The (Ga_Si + Sn_Si) complex in Si (charge 0, spin 1/2, about C3v symmetry, nucleus: Si with 4 Si at 2.35 to 2.36 Å, 5.94 Å from the atom with the most spin, mean of 3 alike) was studied in r²SCAN on HSE06 geometries (remark: probably depends on the cell's size; the isotropic part lacks core polarization), where its isotropic HFCC of ²⁹Si equals -4.08 MHz and its anisotropic ²⁹Si hyperfine constant b (A∥ = a + 2b) equals -1.68 MHz.